Calculated properties

Formula; Theory; Remark; n-type Schottky barrier [eV]; p-type Schottky barrier [eV]
InP(110)/Sc3Si5 interface; r2SCAN with HSE06 band edges; "this method failed a lab check: a barrier's change between two contacts on one III–V crystal; this method failed a lab check: a barrier's change between two nitrides or other such compounds on Si or Ge"; 0.0922; 1.24
ZrB2(11-20) [P6/mmm]/BaCu2O2(001) [I4_1/amd] interface, coincidence cell 2; r2SCAN+rVV10 with HSE06 band edges; this method failed a lab check: a barrier's change between two metals on one substrate; 1.34; 1.24
R-3m Pt3Te4(0001) on R-3m NaLuS2(0001); r2SCAN+rVV10 with HSE06 band edges; this method failed a lab check: a barrier's change between two metals on one substrate; 2.92; 0.328
Pt(111) [Fm-3m]/RbLaO2(0001) [R-3m] interface; r2SCAN+rVV10 with HSE06 band edges; this method failed a lab check: a barrier's change between two metals on one substrate; 4.06; 0.687
InGaAs2(001)/Rh2Ge interface; r2SCAN with HSE06 band edges; "this method failed a lab check: a barrier's change between two contacts on one III–V crystal; this method failed a lab check: a barrier's change between two nitrides or other such compounds on Si or Ge"; 0.0617; 0.457
TaSi2(10-10) [P6_422]/Rb2CaH4(001) [I4/mmm] interface; r2SCAN+rVV10 with HSE06 band edges; this method failed a lab check: a barrier's change between two metals on one substrate; 0.707; 3.72
V3B4(001) [Immm]/Ba3As2O8(0001) [R-3m] interface; r2SCAN+rVV10 with HSE06 band edges; this method failed a lab check: a barrier's change between two metals on one substrate; 0.364; 5.91
MoB2(01-12) [R-3m]/HfO2(101) [P4_2/nmc] interface; r2SCAN+rVV10 with HSE06 band edges; this method failed a lab check: a barrier's change between two metals on one substrate; 2.47; 3.84